clean (111)A surface of GaAs with 2×2 reconstruction, neutral O atom on As's site, 1.66 nm² surface cell | r2SCAN+rVV10 (remark: includes a rearrangement of the surface) | Bader charge of the O atom (in the second atomic layer (a fourfold site)): -1.30 e | Bader charge of the O atom (in the second atomic layer (a threefold site)): -1.29 e | atoms-in-molecules charge of O, fourth atomic layer: -1.29 e